First-principles data

Compound, Symmetry, Case, Method, Remark, Substitution energy [eV]
Nb2C, "Pnma, no. 62", "B_C center, 1/8 substitution", MACE-MPA-0 (machine-learned potential), -, 0.59
Nb6Mg3O11, "P-3m1, no. 164", "Pd_Nb center, 1/12 substitution", DFT-LDA, doubtful: it includes the strain energy of another functional's geometry, 3.69